{"formula": "monoclinic P21/c HfO2(001)", "case": "with water at a chemical potential of -1.5 eV from a free molecule's energy at 0 K, lowest termination found", "xc": "r²SCAN+rVV10", "remark": "not checked against measurements", "water coverage [H2O per nm²]": 3.8}